DFT results

At the r2SCAN+rVV10 level, Fe substituting for Ni (site 2 of 3) in Sr2Ni4Ga3Sn (C222) (1 in 12) shows a substitution energy of 1.10 eV. According to GGA-PBEsol, gallium on the tin site in ordered LiSn<sub>0.5</sub>Ge<sub>0.5</sub>S<sub>2</sub> (Cm) (on 1 of 4 sublattice sites) (remark: doubtful) has a substitution energy of 0.86 eV.